Computed values

Formula  Symmetry  Case  Theory  Remark  Unit-cell parameter a [Å]  Mean distance between the dopant and its 12 nearest neighbours [Å]  Relative change in volume per atom [%]
Ba2OsInO6  Fm-3m  La substituting for Ba, 1 in 8  DFT (r2SCAN)  not the ground state  8.219  2.800  -0.641